{"formula": "Mn4Co3Ni", "sg": "Fmm2", "xc": "MACE-MPA-0 (machine-learned potential)", "energy of formation [eV per atom]": 0.0}